silver orthovanadate (Ag3VO4) [#121] was studied in r²SCAN, where its total magnetic moment per atom equals 0.00 μB/atom.